First-principles data

GGA-PBEsol run on Ge(100)-(2×1), with one SH and one H on each dimer, and every SH on the same side of the row, band of the bend of SH bonded to Ge (4 modes per cell), 1.3 nm² cell finished: harmonic vibrational frequency (intensity-weighted average) = 705 cm⁻¹
PBEsol at r²SCAN's lattice run on alpha-Al2O3 (R-3c), interstitial O next to interstitial O, charge 0, C2 symmetry, local vibrational mode: the 2nd highest of 4 found about its light atoms, shared by the defect's O and O (remark: its lab check passed, but had no case like this; the structure may be metastable in r2SCAN) finished: harmonic wavenumber ν̃ = 1224 cm⁻¹
PBEsol at r²SCAN's lattice run on cubic carbon (Fd3̄m, cubic), C–H complex (Cᵢ–Hᵢ), charge +1, Cs symmetry, local vibrational mode: the 2nd highest of 6 found about its light atoms finished: harmonic wavenumber ν̃ = 1841 cm⁻¹
r²SCAN run on 4H-SiC (P63mc), C on Si's site next to Cl on C's site, 4H polytype, charge +3, Cs symmetry, local vibrational mode: the 3rd highest of 4, mostly of atoms other than the defect's C, in a phonon gap (remark: its lab check passed, but had no case like this) finished: harmonic wavenumber ν̃ = 652 cm⁻¹
r²SCAN run on Si2N2O (Cmc21), B on Si's site next to a vacancy of N, charge 0, C1 symmetry, local vibrational mode: the highest of 2, mainly a stretch of O-B (remark: its lab check passed, but had no case like this; may lie within the host's longitudinal optical band) finished: harmonic wavenumber ν̃ = 1241 cm⁻¹, harmonic LVM frequency for ¹⁰B instead of ¹¹B at the defect B site = 1273 cm⁻¹, harmonic vibrational frequency with ¹⁸O substituted for ¹⁶O at an O site 1.38 Å from the defect B atom = 1226 cm⁻¹
PBEsol at r²SCAN's lattice run on zinc-blende ZnS (F-43m), S on Zn's site, charge -1, C1 symmetry, local vibrational mode: the only one, mainly a stretch of S-S (remark: may depend on the cell's size and k-points) finished: harmonic wavenumber ν̃ = 383 cm⁻¹
r²SCAN run on rutile (titanium dioxide), H–H complex (Hᵢ–Hᵢ), charge +2, C1 symmetry, local vibrational mode: the highest of 4, mainly a stretch of O-H (remark: the perfect host has unstable modes in r2SCAN) finished: harmonic wavenumber ν̃ = 3512 cm⁻¹, harmonic LVM frequency ω after D substitution of both H atoms in the defect = 2555 cm⁻¹, harmonic vibrational frequency with ¹⁸O substituted for ¹⁶O at an O site 0.98 Å from the defect H atom = 3501 cm⁻¹
rev-vdW-DF2 run on β-Si3N4(0001) with 6.0 NH2 and 6.0 NH per nm², band of the skeletal bend at N bonded to two C and Si (mixed with the skeletal bend at Si bonded to C and three N; one mode per cell) at the reacting site after the step N-H* + SiMe2(NMe2)2 → N-SiMe(NMe2)2* + CH4, 1.5 nm² cell (remark: such values missed their lab check in r2SCAN+rVV10; the product may have lower forms) finished: band position (harmonic approximation) = 336 cm⁻¹
ωB97X-D3(BJ) run on gaseous CuH2⁺, singlet, rearranged, cation of: copper dihydride finished: harmonic vibrational frequency of mode 1 of 3 (ascending order) = 711 cm⁻¹, harmonic vibrational frequency of mode 2 of 3 (ascending order) = 1075 cm⁻¹, harmonic vibrational frequency of mode 3 of 3 (ascending order) = 3892 cm⁻¹
HSE06 at r²SCAN's lattice run on gallium nitride, Si–N complex (Si_{Ga}–Nᵢ), charge 0, Cs symmetry, local vibrational mode: the highest of 11 finished: harmonic wavenumber ν̃ = 1201 cm⁻¹
r²SCAN run on baddeleyite (zirconium dioxide), Si–H complex (Si_{Zr}–Hᵢ), charge +1, C1 symmetry, local vibrational mode: the 3rd highest of 6, mainly a stretch of O-Si (remark: its lab check passed, but had no case like this) finished: harmonic wavenumber ν̃ = 943 cm⁻¹, harmonic frequency with the defect's ²⁸Si replaced by ³⁰Si = 932 cm⁻¹, harmonic vibrational frequency with ¹⁸O substituted for ¹⁶O at an O site 1.62 Å from the defect Si atom = 920 cm⁻¹
HSE06 at r²SCAN's lattice run on monoclinic hafnia, Si–Si complex (Si_{Hf}–Si_{Hf}), charge -2, C1 symmetry, local vibrational mode: the highest of 2, mainly a stretch of O-Si (remark: its lab check passed, but had no case like this) finished: harmonic wavenumber ν̃ = 913 cm⁻¹
r²SCAN+rVV10 run on clean Ru(0001) surface, band of the C-H stretch of CH3 bonded to Ru and Si (the 3rd highest in wavenumber of 3 such; one mode per cell) at the reacting site before the step Cl* + SiMe3* → SiMe3Cl (earlier: SiMe3Cl dissociates at its bond to Cl), 1.0 nm² cell (remark: such values missed their lab check in r2SCAN+rVV10) finished: band position (harmonic approximation) = 2590 cm⁻¹, Morse-estimated fundamental ν01 = 2460 cm⁻¹, harmonic wavenumber with deuterium substituted for hydrogen = 1892 cm⁻¹
rev-vdW-DF2 run on α-cristobalite SiO2(101) with 4.9 single silanols per nm², band of the symmetric Si-H stretch of SiH2 bonded to I and O (one mode per cell) at the reacting site after the step O-H* + SiH2I2 → O-SiH2I* + HI, 1.6 nm² cell (remark: such values missed their lab check in r2SCAN+rVV10; the product may have lower forms) finished: band position (harmonic approximation) = 2191 cm⁻¹
r²SCAN+rVV10 run on AlN(101̄0) with NH₂ and H coadsorbed one per site on all first-layer Al and N atoms respectively, band of the C-H stretch of CH3 bonded to N (mixed with the antisymmetric C-H stretch of CH3 bonded to N; the 2nd highest in wavenumber of 3 such; one mode per cell) at the reacting site after the step N-H* + Hf(NMe2)4 → N-Hf(NMe2)3* + HNMe2, 0.9 nm² cell (remark: noisy force constants; the product may have lower forms) finished: band position (harmonic approximation) = 2954 cm⁻¹, Morse-estimated fundamental ν01 = 2824 cm⁻¹, harmonic wavenumber with deuterium substituted for hydrogen = 2178 cm⁻¹
r²SCAN+rVV10 run on clean Si0.75Ge0.25(001)-2×1, band of the bend of SiH bonded to two Cl and Si (the lower in wavenumber of 2 such; one mode per cell) at the reacting site after the step SiH2Cl2(g) → SiHCl2* + H* (at the two atoms of one dimer (bare Si and bare Si)), 2.4 nm² cell (remark: the product may have lower forms) finished: band position (harmonic approximation) = 742 cm⁻¹, harmonic wavenumber with deuterium substituted for hydrogen = 579 cm⁻¹
rev-vdW-DF2 run on otherwise H-covered Si(001)-2×1, band of the umbrella of SnH3 bonded to Ge (one mode per cell) at the reacting site after the step SnH4(g) → SnH3* + H* (at the two atoms of one dimer (bare Ge and bare Ge)), 2.4 nm² cell (remark: the product may have lower forms) finished: band position (harmonic approximation) = 620 cm⁻¹
ωB97X-D3(BJ) run on gaseous TiClBr2, name: dibromochlorotitanium finished: harmonic vibrational frequency of mode 1 of 6 (ascending order) = 67 cm⁻¹, harmonic vibrational frequency of mode 2 of 6 (ascending order) = 76 cm⁻¹, harmonic vibrational frequency of mode 3 of 6 (ascending order) = 82 cm⁻¹, harmonic vibrational frequency of mode 4 of 6 (ascending order) = 269 cm⁻¹, harmonic vibrational frequency of mode 5 of 6 (ascending order) = 415 cm⁻¹, harmonic vibrational frequency of mode 6 of 6 (ascending order) = 493 cm⁻¹
ωB97X-D3(BJ) run on gaseous MnOCl2⁻, quintet, anion of: dichlorooxomanganese finished: harmonic vibrational frequency of mode 1 of 6 (ascending order) = 90 cm⁻¹, harmonic vibrational frequency of mode 2 of 6 (ascending order) = 94 cm⁻¹, harmonic vibrational frequency of mode 3 of 6 (ascending order) = 145 cm⁻¹, harmonic vibrational frequency of mode 4 of 6 (ascending order) = 294 cm⁻¹, harmonic vibrational frequency of mode 5 of 6 (ascending order) = 347 cm⁻¹, harmonic vibrational frequency of mode 6 of 6 (ascending order) = 514 cm⁻¹
ωB97X-D3(BJ) run on gaseous AlOCl2⁺, singlet, rearranged, cation of: dichlorooxoaluminium finished: harmonic vibrational frequency of mode 1 of 6 (ascending order) = 123 cm⁻¹, harmonic vibrational frequency of mode 2 of 6 (ascending order) = 155 cm⁻¹, harmonic vibrational frequency of mode 3 of 6 (ascending order) = 294 cm⁻¹, harmonic vibrational frequency of mode 4 of 6 (ascending order) = 541 cm⁻¹, harmonic vibrational frequency of mode 5 of 6 (ascending order) = 701 cm⁻¹, harmonic vibrational frequency of mode 6 of 6 (ascending order) = 937 cm⁻¹
RPBE at r²SCAN's lattice run on indium phosphide, P on the In site (P_{In}), charge +2, Td symmetry, local vibrational mode: the highest of 2 found about its light atoms, 3-fold degenerate (remark: further local modes may be missing) finished: harmonic vibrational frequency (64-site supercell, single k-point) = 383 cm⁻¹
HSE06 at r²SCAN's lattice run on zinc-blende GaAs (F-43m), C on As's site next to interstitial H, charge 0, C3v symmetry, local vibrational mode: the highest of 4, mainly a stretch of C-H finished: harmonic vibrational frequency (64-site supercell, single k-point) = 2915 cm⁻¹
HSE06 at r²SCAN's lattice run on zinc-blende SiGe, C interstitial (Cᵢ), an ordered alloy, charge -1, Cs symmetry, local vibrational mode: the 3rd highest of 3, mostly of atoms other than the defect's C finished: harmonic vibrational frequency (64-site supercell, single k-point) = 497 cm⁻¹
ωB97X-D3(BJ) run on gaseous Zr(O)H, name: hydridooxozirconium finished: harmonic vibrational frequency of mode 1 of 3 (ascending order) = 522 cm⁻¹, harmonic vibrational frequency of mode 2 of 3 (ascending order) = 1004 cm⁻¹, harmonic vibrational frequency of mode 3 of 3 (ascending order) = 1655 cm⁻¹